Na2NiRh3F12 [R-3m] by r2SCAN -> mean spins with what they induce (Ni) 1 μB
NaNi2P3O10 [P21/m] by r2SCAN+U -> energy above hull 2 meV/atom, density 3.74 g/cm³
NaCuCrS3 [P2_1/m] by r2SCAN -> quadrupole coupling size (Cu) 21.8 MHz, highest NQR line (Cu) 11.6 MHz, field gradient Vzz (Cr) 1.62 ×10²¹ V/m², field gradient's asymmetry (Cr) 0.27, quadrupole coupling size (Cr) 5.86 MHz, highest NQR line (Cr) 2.97 MHz
Nb4WMo5 [P4/mmm] by r2SCAN -> volume 16.5 Å³ per atom
ScRh3As2 [C2/m] by r2SCAN -> states at the Fermi level 0.32 per eV per atom
ScZrFe2Si2C [Cm] by r2SCAN -> mean Bader charge (Sc) 1.62 e, mean Bader charge (Zr) 1.70 e, mean Bader charge (Fe) -0.29 e, mean Bader charge (Si) -0.63 e, mean Bader charge (C) -1.48 e
Zr4Ga2CN [P-3m1] by r2SCAN -> interband ε2 (3 eV) 12, interband ε2 (5 eV) 8.4
LaY2Ag2 [Cmcm] by r2SCAN -> resistivity times mean free path along worst axis 36.5 ×10⁻¹⁶ Ω m²